Calculated properties

TaWMo2 (Fm-3m), neutral Mo vacancy, 32-atom cell, from the pure elements | DFT (PBE) (remark: doubtful: it includes the strain energy of another functional's geometry) | defect formation enthalpy ΔHf 3.35 eV
PdTe (P42/m), neutral Te vacancy, 32-atom cell, Te-rich | DFT (PBEsol) | defect formation enthalpy ΔHf 2.39 eV